Relaxed structures from a DFT study of these cases:
- (1,3-cyclohexadiene)(p-cymene)ruthenium adsorbed on bare TiN(100)
- the reaction Ru(cymene)(chd) → Ru(cymene)* + chd* (Ru(cymene)(chd) = (1,3-cyclohexadiene)(p-cymene)ruthenium) on bare TiN(100)
- the reaction Ru(cymene)(chd) → Ru(chd)* + cymene* (Ru(cymene)(chd) = (1,3-cyclohexadiene)(p-cymene)ruthenium) on bare TiN(100)

They can include metastable forms and reference structures, such as a clean host or a free molecule. Learned potentials proposed many of the starting structures, and made any amorphous part.

A slab (C16H22N52RuTi52), relaxed in r2SCAN+rVV10 with the first 52 atoms held:
143
Lattice="10.77 0 0 0 10.77 0 0 0 30" pbc="T T F"
N 0 0 6
Ti 2.071 0.414 6
N 4.142 0.828 6
Ti 6.214 1.243 6
N 8.285 1.657 6
Ti 10.356 2.071 6
N 1.657 2.485 6
Ti 3.728 2.9 6
N 5.799 3.314 6
Ti 7.87 3.728 6
N 9.942 4.142 6
Ti 1.243 4.557 6
N 3.314 4.971 6
Ti 5.385 5.385 6
N 7.456 5.799 6
Ti 9.527 6.214 6
N 0.828 6.628 6
Ti 2.9 7.042 6
N 4.971 7.456 6
Ti 7.042 7.87 6
N 9.113 8.285 6
Ti 0.414 8.699 6
N 2.485 9.113 6
Ti 4.557 9.527 6
N 6.628 9.942 6
Ti 8.699 10.356 6
Ti 0 0 8.112
N 2.071 0.414 8.112
Ti 4.142 0.828 8.112
N 6.214 1.243 8.112
Ti 8.285 1.657 8.112
N 10.356 2.071 8.112
Ti 1.657 2.485 8.112
N 3.728 2.9 8.112
Ti 5.799 3.314 8.112
N 7.87 3.728 8.112
Ti 9.942 4.142 8.112
N 1.243 4.557 8.112
Ti 3.314 4.971 8.112
N 5.385 5.385 8.112
Ti 7.456 5.799 8.112
N 9.527 6.214 8.112
Ti 0.828 6.628 8.112
N 2.9 7.042 8.112
Ti 4.971 7.456 8.112
N 7.042 7.87 8.112
Ti 9.113 8.285 8.112
N 0.414 8.699 8.112
Ti 2.485 9.113 8.112
N 4.557 9.527 8.112
Ti 6.628 9.942 8.112
N 8.699 10.356 8.112
N 0.001 0 10.242
Ti 2.073 0.408 10.235
N 4.143 0.827 10.238
Ti 6.213 1.243 10.229
N 8.285 1.657 10.243
Ti 10.358 2.073 10.23
N 1.657 2.485 10.238
Ti 3.726 2.897 10.231
N 5.798 3.314 10.243
Ti 7.87 3.729 10.227
N 9.941 4.144 10.242
Ti 1.243 4.558 10.229
N 3.313 4.972 10.244
Ti 5.384 5.385 10.229
N 7.455 5.8 10.242
Ti 9.527 6.215 10.228
N 0.828 6.628 10.243
Ti 2.898 7.048 10.231
N 4.97 7.455 10.239
Ti 7.039 7.87 10.228
N 9.114 8.285 10.243
Ti 0.421 8.7 10.232
N 2.485 9.112 10.233
Ti 4.55 9.524 10.228
N 6.627 9.941 10.242
Ti 8.701 10.355 10.226
Ti 10.766 0.001 12.236
Ti 4.146 0.825 12.234
Ti 8.283 1.658 12.239
Ti 1.657 2.488 12.237
Ti 5.8 3.316 12.239
Ti 9.94 4.144 12.237
Ti 3.313 4.972 12.24
Ti 7.455 5.801 12.239
Ti 0.828 6.629 12.242
Ti 4.969 7.452 12.238
Ti 9.113 8.285 12.238
Ti 6.632 9.942 12.235
Ti 2.486 9.103 12.258
N 2.07 0.418 12.377
N 6.214 1.242 12.402
N 10.355 2.072 12.396
N 3.729 2.9 12.397
N 7.87 3.729 12.395
N 1.241 4.556 12.391
N 5.385 5.383 12.393
N 9.526 6.214 12.395
N 2.9 7.036 12.383
N 7.041 7.871 12.397
N 0.409 8.699 12.384
N 4.561 9.531 12.363
N 8.699 10.357 12.396
H 2.419 9.781 14.334
H 1.983 1.913 14.631
H 4.747 8.681 14.667
H 4.282 1.758 14.836
H 1.395 7.346 15.075
H 0.951 4.116 15.236
C 2.609 9.116 15.184
H 10.415 1.89 15.279
C 3.941 8.616 15.39
H 0.499 8.796 15.484
H 2.682 4.107 15.59
C 1.745 2.141 15.683
C 1.443 8.276 15.666
H 0.435 0.431 15.914
C 4.167 1.453 15.874
C 1.722 3.663 15.865
C 0.388 1.52 15.99
H 6.235 0.846 16.082
C 2.888 1.562 16.483
C 5.28 0.944 16.586
C 4.153 8.152 16.721
Ru 3.64 10.222 16.727
H 1.517 3.917 16.908
H 0.048 1.78 16.995
H 5.131 7.824 17.056
C 1.631 7.953 17.153
H 1.442 6.888 17.349
C 3.031 8.33 17.594
C 2.746 1.158 17.831
H 0.909 8.511 17.756
C 5.16 0.579 17.952
H 7.069 10.376 18.071
H 1.781 1.202 18.318
C 3.876 0.66 18.544
C 6.34 0.081 18.728
H 3.226 8.181 18.654
H 6.842 0.909 19.238
H 6.036 10.129 19.487
H 3.744 0.308 19.56

A slab (C16H22N52RuTi52), relaxed in r2SCAN+rVV10 with the first 52 atoms held:
143
Lattice="10.77 0 0 0 10.77 0 0 0 30" pbc="T T F"
N 0 0 6
Ti 2.071 0.414 6
N 4.142 0.828 6
Ti 6.214 1.243 6
N 8.285 1.657 6
Ti 10.356 2.071 6
N 1.657 2.485 6
Ti 3.728 2.9 6
N 5.799 3.314 6
Ti 7.87 3.728 6
N 9.942 4.142 6
Ti 1.243 4.557 6
N 3.314 4.971 6
Ti 5.385 5.385 6
N 7.456 5.799 6
Ti 9.527 6.214 6
N 0.828 6.628 6
Ti 2.9 7.042 6
N 4.971 7.456 6
Ti 7.042 7.87 6
N 9.113 8.285 6
Ti 0.414 8.699 6
N 2.485 9.113 6
Ti 4.557 9.527 6
N 6.628 9.942 6
Ti 8.699 10.356 6
Ti 0 0 8.112
N 2.071 0.414 8.112
Ti 4.142 0.828 8.112
N 6.214 1.243 8.112
Ti 8.285 1.657 8.112
N 10.356 2.071 8.112
Ti 1.657 2.485 8.112
N 3.728 2.9 8.112
Ti 5.799 3.314 8.112
N 7.87 3.728 8.112
Ti 9.942 4.142 8.112
N 1.243 4.557 8.112
Ti 3.314 4.971 8.112
N 5.385 5.385 8.112
Ti 7.456 5.799 8.112
N 9.527 6.214 8.112
Ti 0.828 6.628 8.112
N 2.9 7.042 8.112
Ti 4.971 7.456 8.112
N 7.042 7.87 8.112
Ti 9.113 8.285 8.112
N 0.414 8.699 8.112
Ti 2.485 9.113 8.112
N 4.557 9.527 8.112
Ti 6.628 9.942 8.112
N 8.699 10.356 8.112
N -0.001 0.001 10.236
Ti 2.07 0.418 10.234
N 4.141 0.829 10.244
Ti 6.21 1.243 10.228
N 8.284 1.658 10.242
Ti 10.358 2.075 10.227
N 1.657 2.486 10.238
Ti 3.723 2.899 10.232
N 5.799 3.314 10.245
Ti 7.876 3.73 10.233
N 9.943 4.143 10.232
Ti 1.241 4.552 10.228
N 3.314 4.97 10.243
Ti 5.387 5.384 10.227
N 7.457 5.799 10.243
Ti 9.528 6.21 10.231
N 0.83 6.627 10.242
Ti 2.901 7.041 10.228
N 4.971 7.455 10.243
Ti 7.042 7.87 10.229
N 9.113 8.284 10.241
Ti 0.414 8.7 10.224
N 2.485 9.113 10.241
Ti 4.556 9.527 10.228
N 6.627 9.942 10.243
Ti 8.699 10.356 10.232
Ti 4.14 0.83 12.241
Ti 8.283 1.658 12.234
Ti 1.651 2.488 12.249
Ti 5.797 3.314 12.241
Ti 9.952 4.149 12.243
Ti 3.313 4.969 12.24
Ti 7.458 5.798 12.24
Ti 0.831 6.628 12.235
Ti 4.97 7.455 12.24
Ti 9.113 8.281 12.238
Ti 2.486 9.114 12.237
Ti 6.626 9.941 12.239
Ti -0.001 10.765 12.231
N 2.068 0.412 12.395
N 6.212 1.242 12.399
N 10.349 2.065 12.353
N 3.729 2.9 12.395
N 7.87 3.726 12.397
N 1.248 4.561 12.369
N 5.386 5.385 12.394
N 9.529 6.218 12.394
N 2.901 7.043 12.397
N 7.042 7.87 12.396
N 0.416 8.697 12.382
N 4.556 9.527 12.395
N 8.698 10.354 12.403
H 9.681 3.583 14.414
H 0.987 2.078 14.514
H 10.743 10.294 14.661
H 8.575 0.343 15.14
H 2.529 4.201 15.08
H 0.103 7.853 15.1
H 2.149 9.331 15.144
C 10.45 3.666 15.185
C 0.863 2.857 15.271
H 9.284 8.513 15.528
C 0.158 9.939 15.688
C 2.132 3.481 15.814
C 10.348 8.525 15.784
H 2.075 0.174 15.875
H 2.901 2.711 15.927
C 1.662 9.935 15.915
C 8.908 0.595 16.144
C 10.183 4.413 16.369
H 9.273 4.993 16.48
C 10.154 0.098 16.594
H 7.232 1.91 16.552
Ru 10.189 2.324 16.788
H 10.454 8.132 16.799
C 8.153 1.49 16.941
H 1.919 9.486 16.878
C 1.842 4.176 17.15
H 2.228 5.205 17.147
C 0.352 4.177 17.426
C 10.606 0.452 17.899
H 2.351 3.658 17.967
H 0.787 0.093 18.266
C 8.575 1.826 18.258
H 0.072 4.567 18.403
H 7.186 3.439 18.518
C 9.812 1.3 18.71
C 7.759 2.736 19.122
H 10.185 1.603 19.681
H 7.051 2.164 19.729
H 8.394 3.306 19.802

A slab (C16H22N52RuTi52), relaxed in r2SCAN+rVV10 with the first 52 atoms held:
143
Lattice="10.77 0 0 0 10.77 0 0 0 30" pbc="T T F"
N 0 0 6
Ti 2.071 0.414 6
N 4.142 0.828 6
Ti 6.214 1.243 6
N 8.285 1.657 6
Ti 10.356 2.071 6
N 1.657 2.485 6
Ti 3.728 2.9 6
N 5.799 3.314 6
Ti 7.87 3.728 6
N 9.942 4.142 6
Ti 1.243 4.557 6
N 3.314 4.971 6
Ti 5.385 5.385 6
N 7.456 5.799 6
Ti 9.527 6.214 6
N 0.828 6.628 6
Ti 2.9 7.042 6
N 4.971 7.456 6
Ti 7.042 7.87 6
N 9.113 8.285 6
Ti 0.414 8.699 6
N 2.485 9.113 6
Ti 4.557 9.527 6
N 6.628 9.942 6
Ti 8.699 10.356 6
Ti 0 0 8.112
N 2.071 0.414 8.112
Ti 4.142 0.828 8.112
N 6.214 1.243 8.112
Ti 8.285 1.657 8.112
N 10.356 2.071 8.112
Ti 1.657 2.485 8.112
N 3.728 2.9 8.112
Ti 5.799 3.314 8.112
N 7.87 3.728 8.112
Ti 9.942 4.142 8.112
N 1.243 4.557 8.112
Ti 3.314 4.971 8.112
N 5.385 5.385 8.112
Ti 7.456 5.799 8.112
N 9.527 6.214 8.112
Ti 0.828 6.628 8.112
N 2.9 7.042 8.112
Ti 4.971 7.456 8.112
N 7.042 7.87 8.112
Ti 9.113 8.285 8.112
N 0.414 8.699 8.112
Ti 2.485 9.113 8.112
N 4.557 9.527 8.112
Ti 6.628 9.942 8.112
N 8.699 10.356 8.112
N -0.001 0 10.235
Ti 2.065 0.412 10.233
N 4.141 0.828 10.242
Ti 6.214 1.244 10.224
N 8.284 1.657 10.239
Ti 10.356 2.071 10.233
N 1.656 2.485 10.241
Ti 3.726 2.9 10.225
N 5.8 3.315 10.242
Ti 7.877 3.733 10.23
N 9.942 4.143 10.236
Ti 1.236 4.555 10.233
N 3.312 4.971 10.243
Ti 5.386 5.386 10.226
N 7.457 5.801 10.241
Ti 9.529 6.216 10.236
N 0.828 6.628 10.245
Ti 2.897 7.041 10.227
N 4.972 7.456 10.242
Ti 7.049 7.871 10.233
N 9.114 8.284 10.245
Ti 0.406 8.699 10.234
N 2.484 9.112 10.241
Ti 4.557 9.527 10.222
N 6.629 9.942 10.24
Ti 8.705 10.35 10.235
Ti 10.768 0.001 12.244
Ti 4.143 0.828 12.237
Ti 8.279 1.658 12.229
Ti 1.659 2.486 12.235
Ti 5.795 3.314 12.236
Ti 9.946 4.142 12.25
Ti 3.314 4.972 12.239
Ti 7.456 5.802 12.236
Ti 0.829 6.629 12.245
Ti 4.97 7.456 12.237
Ti 2.489 9.109 12.233
Ti 6.623 9.942 12.232
Ti 9.116 8.281 12.27
N 2.075 0.414 12.393
N 6.211 1.244 12.392
N 10.355 2.069 12.386
N 3.729 2.899 12.393
N 7.863 3.727 12.382
N 1.247 4.556 12.394
N 5.384 5.385 12.397
N 9.529 6.211 12.379
N 2.902 7.042 12.395
N 7.036 7.871 12.392
N 0.421 8.698 12.373
N 4.557 9.527 12.393
N 8.693 10.361 12.384
H 9.163 3.911 14.433
H 0.686 10.565 14.515
H 9.764 0.26 14.89
H 8.199 9.2 14.872
H 0.092 4.12 14.986
C 8.979 8.515 15.184
C 10.63 10.462 15.236
C 9.843 3.87 15.295
H 7.618 6.838 15.316
C 8.645 7.153 15.459
C 10.285 9.021 15.454
H 9.834 2.833 15.642
H 7.246 4.631 15.716
C 0.504 8.105 15.906
C 9.6 6.262 15.996
H 1.511 8.455 16.105
H 0.225 0.154 16.157
C 0.152 6.772 16.207
C 9.311 4.826 16.367
C 7.836 4.553 16.635
H 0.894 6.121 16.657
H 7.702 3.54 17.017
H 9.867 4.638 17.293
Ru 9.497 8.061 17.288
H 7.432 5.257 17.365
H 6.905 9.023 17.842
C 7.741 8.615 18.408
H 8.81 10.576 18.429
C 8.821 9.52 18.68
H 6.658 6.865 19.004
C 9.983 8.882 19.196
C 9.86 7.461 19.332
C 7.363 7.575 19.446
H 0.139 9.425 19.355
H 0.013 6.922 19.538
H 8.579 5.789 19.688
C 8.618 6.851 19.95
H 6.829 8.056 20.276
H 8.682 6.892 21.046

A slab (C16H22N52RuTi52), relaxed in r2SCAN+rVV10 with the first 52 atoms held:
143
Lattice="10.77 0 0 0 10.77 0 0 0 30" pbc="T T F"
N 0 0 6
Ti 2.071 0.414 6
N 4.142 0.828 6
Ti 6.214 1.243 6
N 8.285 1.657 6
Ti 10.356 2.071 6
N 1.657 2.485 6
Ti 3.728 2.9 6
N 5.799 3.314 6
Ti 7.87 3.728 6
N 9.942 4.142 6
Ti 1.243 4.557 6
N 3.314 4.971 6
Ti 5.385 5.385 6
N 7.456 5.799 6
Ti 9.527 6.214 6
N 0.828 6.628 6
Ti 2.9 7.042 6
N 4.971 7.456 6
Ti 7.042 7.87 6
N 9.113 8.285 6
Ti 0.414 8.699 6
N 2.485 9.113 6
Ti 4.557 9.527 6
N 6.628 9.942 6
Ti 8.699 10.356 6
Ti 0 0 8.112
N 2.071 0.414 8.112
Ti 4.142 0.828 8.112
N 6.214 1.243 8.112
Ti 8.285 1.657 8.112
N 10.356 2.071 8.112
Ti 1.657 2.485 8.112
N 3.728 2.9 8.112
Ti 5.799 3.314 8.112
N 7.87 3.728 8.112
Ti 9.942 4.142 8.112
N 1.243 4.557 8.112
Ti 3.314 4.971 8.112
N 5.385 5.385 8.112
Ti 7.456 5.799 8.112
N 9.527 6.214 8.112
Ti 0.828 6.628 8.112
N 2.9 7.042 8.112
Ti 4.971 7.456 8.112
N 7.042 7.87 8.112
Ti 9.113 8.285 8.112
N 0.414 8.699 8.112
Ti 2.485 9.113 8.112
N 4.557 9.527 8.112
Ti 6.628 9.942 8.112
N 8.699 10.356 8.112
N 0.002 0 10.243
Ti 2.079 0.416 10.234
N 4.142 0.828 10.238
Ti 6.206 1.24 10.229
N 8.284 1.656 10.242
Ti 10.359 2.071 10.226
N 1.658 2.485 10.242
Ti 3.728 2.893 10.231
N 5.799 3.314 10.242
Ti 7.871 3.727 10.227
N 9.942 4.142 10.242
Ti 1.243 4.557 10.228
N 3.314 4.97 10.242
Ti 5.384 5.387 10.228
N 7.456 5.798 10.24
Ti 9.526 6.213 10.227
N 0.83 6.628 10.242
Ti 2.903 7.045 10.229
N 4.969 7.458 10.236
Ti 7.037 7.87 10.234
N 9.112 8.284 10.241
Ti 0.415 8.699 10.226
N 2.486 9.114 10.243
Ti 4.556 9.531 10.237
N 6.627 9.942 10.239
Ti 8.697 10.355 10.229
Ti 0.002 0 12.238
Ti 8.285 1.66 12.235
Ti 1.655 2.485 12.239
Ti 5.8 3.315 12.236
Ti 9.942 4.142 12.239
Ti 3.313 4.97 12.236
Ti 7.458 5.794 12.234
Ti 0.829 6.627 12.239
Ti 4.965 7.455 12.244
Ti 9.118 8.281 12.236
Ti 2.482 9.113 12.239
Ti 6.627 9.947 12.236
Ti 4.143 0.832 12.262
N 2.067 0.414 12.394
N 6.218 1.245 12.372
N 10.356 2.071 12.397
N 3.728 2.907 12.384
N 7.871 3.727 12.396
N 1.242 4.556 12.393
N 5.386 5.382 12.385
N 9.528 6.213 12.394
N 2.897 7.04 12.392
N 7.044 7.868 12.383
N 0.413 8.698 12.394
N 4.557 9.522 12.381
N 8.699 10.355 12.393
H 4.51 0.229 14.407
H 5.502 7.203 14.521
H 7.167 8.576 14.66
H 3.818 1.824 14.837
H 6.377 1.783 15.015
H 8.767 10.445 14.958
C 4.352 0.946 15.232
H 4.137 6.563 15.437
C 4.916 7.327 15.442
H 4.458 8.317 15.441
H 7.23 5.806 15.619
C 7.436 8.89 15.662
C 5.721 1.326 15.755
C 8.376 9.947 15.84
H 3.062 10.103 15.905
C 3.535 0.233 16.31
H 9.825 1.344 16.425
H 5.9 4.973 16.436
C 6.601 5.807 16.515
C 5.853 7.14 16.632
H 2.715 0.876 16.658
C 6.847 8.267 16.784
Ru 6.535 10.479 16.953
C 5.903 1.736 17.115
C 8.795 10.366 17.123
H 0.059 0.227 17.348
C 9.829 0.667 17.281
H 6.604 2.508 17.416
H 7.249 5.637 17.377
H 5.247 7.121 17.545
C 4.44 10.648 17.477
C 5.219 0.928 18.071
C 7.228 8.716 18.08
H 9.661 1.251 18.187
C 8.178 9.757 18.247
H 4.04 9.903 18.163
H 6.75 8.281 18.95
H 5.357 1.064 19.138
H 8.434 10.093 19.245

A slab (C16H22N52RuTi52), relaxed in r2SCAN+rVV10 with the first 52 atoms held:
143
Lattice="10.77 0 0 0 10.77 0 0 0 30" pbc="T T F"
N 0 0 6
Ti 2.071 0.414 6
N 4.142 0.828 6
Ti 6.214 1.243 6
N 8.285 1.657 6
Ti 10.356 2.071 6
N 1.657 2.485 6
Ti 3.728 2.9 6
N 5.799 3.314 6
Ti 7.87 3.728 6
N 9.942 4.142 6
Ti 1.243 4.557 6
N 3.314 4.971 6
Ti 5.385 5.385 6
N 7.456 5.799 6
Ti 9.527 6.214 6
N 0.828 6.628 6
Ti 2.9 7.042 6
N 4.971 7.456 6
Ti 7.042 7.87 6
N 9.113 8.285 6
Ti 0.414 8.699 6
N 2.485 9.113 6
Ti 4.557 9.527 6
N 6.628 9.942 6
Ti 8.699 10.356 6
Ti 0 0 8.112
N 2.071 0.414 8.112
Ti 4.142 0.828 8.112
N 6.214 1.243 8.112
Ti 8.285 1.657 8.112
N 10.356 2.071 8.112
Ti 1.657 2.485 8.112
N 3.728 2.9 8.112
Ti 5.799 3.314 8.112
N 7.87 3.728 8.112
Ti 9.942 4.142 8.112
N 1.243 4.557 8.112
Ti 3.314 4.971 8.112
N 5.385 5.385 8.112
Ti 7.456 5.799 8.112
N 9.527 6.214 8.112
Ti 0.828 6.628 8.112
N 2.9 7.042 8.112
Ti 4.971 7.456 8.112
N 7.042 7.87 8.112
Ti 9.113 8.285 8.112
N 0.414 8.699 8.112
Ti 2.485 9.113 8.112
N 4.557 9.527 8.112
Ti 6.628 9.942 8.112
N 8.699 10.356 8.112
N -0.001 0.001 10.243
Ti 2.07 0.415 10.229
N 4.142 0.829 10.242
Ti 6.214 1.244 10.229
N 8.284 1.657 10.239
Ti 10.353 2.078 10.232
N 1.656 2.485 10.242
Ti 3.726 2.899 10.226
N 5.8 3.314 10.243
Ti 7.879 3.727 10.232
N 9.942 4.141 10.236
Ti 1.236 4.554 10.23
N 3.314 4.971 10.242
Ti 5.389 5.385 10.225
N 7.458 5.799 10.243
Ti 9.529 6.205 10.235
N 0.829 6.628 10.24
Ti 2.901 7.042 10.226
N 4.972 7.456 10.242
Ti 7.043 7.872 10.227
N 9.114 8.284 10.245
Ti 0.414 8.698 10.225
N 2.485 9.114 10.242
Ti 4.556 9.529 10.228
N 6.628 9.943 10.242
Ti 8.699 10.36 10.228
Ti 0 0.001 12.239
Ti 4.142 0.83 12.239
Ti 8.284 1.656 12.243
Ti 1.655 2.484 12.242
Ti 5.799 3.315 12.237
Ti 3.317 4.972 12.235
Ti 7.455 5.8 12.238
Ti 0.834 6.633 12.232
Ti 4.971 7.457 12.238
Ti 9.114 8.287 12.24
Ti 2.486 9.116 12.238
Ti 6.628 9.942 12.239
Ti 9.942 4.136 12.262
N 2.071 0.414 12.395
N 6.21 1.243 12.392
N 10.356 2.062 12.369
N 3.728 2.901 12.398
N 7.864 3.728 12.377
N 1.253 4.562 12.371
N 5.386 5.386 12.396
N 9.528 6.22 12.394
N 2.901 7.043 12.395
N 7.042 7.871 12.397
N 0.416 8.7 12.394
N 4.557 9.528 12.395
N 8.699 10.353 12.392
H 10.254 4.905 14.419
H 8.235 1.654 14.642
C 10.162 3.96 14.959
H 1.549 3.563 15.125
H 10.163 0.534 15.234
C 0.547 3.242 15.397
H 8.066 4.144 15.354
C 8.929 3.506 15.533
C 8.626 2.03 15.609
C 9.872 1.243 16.027
H 7.805 1.867 16.313
C 0.25 2.189 16.317
H 7.847 6.497 16.62
H 1.104 1.734 16.815
H 9.665 0.639 16.914
H 10.194 7.134 16.915
Ru 10.334 4.129 17.055
H 6.844 4.28 17.344
H 5.716 5.643 17.369
H 1.682 6.223 17.441
C 10.29 6.292 17.592
C 7.768 6.222 17.68
C 6.618 5.232 17.826
C 0.802 5.769 17.882
C 9.117 5.66 18.078
H 2.989 4.234 18.189
H 6.537 7.945 18.161
H 8.271 8.24 18.34
C 7.482 7.5 18.477
C 0.948 4.63 18.72
H 6.392 5.039 18.878
C 2.302 4.061 19.018
C 9.26 4.541 18.956
H 2.243 2.987 19.193
H 8.386 4.037 19.345
C 10.542 4.045 19.267
H 7.413 7.274 19.544
H 10.634 3.156 19.88
H 2.733 4.523 19.912

A slab (C16H22N52RuTi52), relaxed in r2SCAN+rVV10 with the first 52 atoms held:
143
Lattice="10.77 0 0 0 10.77 0 0 0 30" pbc="T T F"
N 0 0 6
Ti 2.071 0.414 6
N 4.142 0.828 6
Ti 6.214 1.243 6
N 8.285 1.657 6
Ti 10.356 2.071 6
N 1.657 2.485 6
Ti 3.728 2.9 6
N 5.799 3.314 6
Ti 7.87 3.728 6
N 9.942 4.142 6
Ti 1.243 4.557 6
N 3.314 4.971 6
Ti 5.385 5.385 6
N 7.456 5.799 6
Ti 9.527 6.214 6
N 0.828 6.628 6
Ti 2.9 7.042 6
N 4.971 7.456 6
Ti 7.042 7.87 6
N 9.113 8.285 6
Ti 0.414 8.699 6
N 2.485 9.113 6
Ti 4.557 9.527 6
N 6.628 9.942 6
Ti 8.699 10.356 6
Ti 0 0 8.112
N 2.071 0.414 8.112
Ti 4.142 0.828 8.112
N 6.214 1.243 8.112
Ti 8.285 1.657 8.112
N 10.356 2.071 8.112
Ti 1.657 2.485 8.112
N 3.728 2.9 8.112
Ti 5.799 3.314 8.112
N 7.87 3.728 8.112
Ti 9.942 4.142 8.112
N 1.243 4.557 8.112
Ti 3.314 4.971 8.112
N 5.385 5.385 8.112
Ti 7.456 5.799 8.112
N 9.527 6.214 8.112
Ti 0.828 6.628 8.112
N 2.9 7.042 8.112
Ti 4.971 7.456 8.112
N 7.042 7.87 8.112
Ti 9.113 8.285 8.112
N 0.414 8.699 8.112
Ti 2.485 9.113 8.112
N 4.557 9.527 8.112
Ti 6.628 9.942 8.112
N 8.699 10.356 8.112
N 0.001 0.001 10.243
Ti 2.076 0.417 10.229
N 4.141 0.83 10.238
Ti 6.209 1.24 10.235
N 8.285 1.656 10.239
Ti 10.357 2.072 10.226
N 1.658 2.486 10.243
Ti 3.728 2.903 10.237
N 5.799 3.314 10.237
Ti 7.869 3.727 10.227
N 9.943 4.143 10.243
Ti 1.251 4.558 10.233
N 3.313 4.971 10.236
Ti 5.377 5.384 10.229
N 7.455 5.8 10.242
Ti 9.529 6.213 10.226
N 0.829 6.628 10.242
Ti 2.9 7.036 10.231
N 4.97 7.457 10.242
Ti 7.042 7.873 10.229
N 9.113 8.284 10.242
Ti 0.413 8.7 10.227
N 2.485 9.112 10.243
Ti 4.557 9.53 10.23
N 6.627 9.941 10.239
Ti 8.695 10.355 10.23
Ti 0.001 -0.001 12.239
Ti 4.139 0.824 12.247
Ti 8.293 1.657 12.233
Ti 1.654 2.484 12.239
Ti 5.8 3.322 12.232
Ti 9.944 4.143 12.238
Ti 7.456 5.802 12.235
Ti 0.826 6.628 12.238
Ti 4.971 7.457 12.236
Ti 9.113 8.284 12.239
Ti 2.483 9.112 12.236
Ti 6.627 9.938 12.242
Ti 3.313 4.975 12.261
N 2.068 0.413 12.394
N 6.216 1.244 12.379
N 10.356 2.071 12.394
N 3.729 2.895 12.377
N 7.871 3.728 12.391
N 1.239 4.556 12.393
N 5.39 5.388 12.375
N 9.527 6.213 12.398
N 2.898 7.048 12.385
N 7.042 7.869 12.397
N 0.413 8.699 12.393
N 4.555 9.525 12.389
N 8.7 10.356 12.394
H 3.713 4.35 14.367
H 4.54 1.326 14.575
H 6.606 2.148 14.562
H 2.898 5.875 14.837
H 6.75 10.518 14.777
H 7.988 4.158 15.034
H 5.444 6.003 15.101
H 3.72 10.608 15.133
C 3.478 5.019 15.211
C 4.216 0.756 15.456
H 5.741 9.236 15.487
C 6.802 2.437 15.591
C 6.314 10.139 15.71
H 2.277 3.297 15.756
C 4.8 5.465 15.796
C 7.616 3.571 15.868
H 3.499 1.389 15.979
C 2.679 4.2 16.226
C 5.422 0.445 16.342
H 7.148 9.873 16.364
C 6.251 1.676 16.644
H 1.811 4.771 16.583
H 8.802 5.833 16.644
Ru 5.698 3.851 16.935
C 7.942 3.946 17.191
C 4.913 5.813 17.18
H 5.047 0.058 17.296
C 3.575 3.841 17.4
C 8.845 5.109 17.46
H 5.547 6.615 17.545
H 9.884 4.776 17.55
C 6.527 2.08 17.979
H 3.206 3.037 18.035
C 4.261 4.908 18.07
C 7.353 3.203 18.247
H 8.575 5.615 18.388
H 6.074 1.537 18.8
H 4.359 4.997 19.146
H 7.539 3.496 19.275
